AuCuIn (I4mm), tin-for-indium substitution, 20% Sn | HSE06 hybrid DFT | near-Fermi-level density of states (DOS, window half-width ≈ 0.4 eV): 0.245 states/eV per atom
Fe₂TlS₃ (Cmcm), neutral vacant sulfur site (4-fold site), 24-atom cell | r2SCAN meta-GGA | near-Fermi-level density of states (DOS, window half-width ≈ 0.4 eV): 0.563 states/eV per atom | spin polarisation in the vicinity of the Fermi level: 23.31 % | maximum spin magnetic moment on a single atom: 3.067 μB
MnAu₅Cu₂ (Pbam) | r2SCAN+rVV10 | near-Fermi-level density of states (DOS, window half-width ≈ 0.4 eV): 0.302 states/eV per atom | spin polarisation in the vicinity of the Fermi level: -12.27 % | maximum spin magnetic moment on a single atom: 4.295 μB
Ru₃Pt (P6₃/mmc) | r2SCAN meta-GGA | near-Fermi-level density of states (DOS, window half-width ≈ 0.4 eV): 1.083 states/eV per atom